{"compound": "Tc-Ni compound Tc₃Ni", "space_group": "P6₃/mmc, no. 194", "method": "r2SCAN meta-GGA", "atomic volume [Å^3/atom]": 13.2}
{"compound": "La2Ru2Br", "space_group": "P-6m2", "method": "r2SCAN+rVV10", "formation energy from the elements [eV atom⁻¹]": -0.78}
{"compound": "ordered Cs₀.₅Rb₀.₅I", "space_group": "R-3m, no. 166", "method": "HSE06 hybrid DFT", "formation energy from the elements [eV atom⁻¹]": -1.67}
{"compound": "Mn₂Pd₄InSb (manganese palladium indium antimonide)", "space_group": "P4/mmm, no. 123", "method": "r2SCAN meta-GGA", "magnetization M [μB/atom]": 1.10}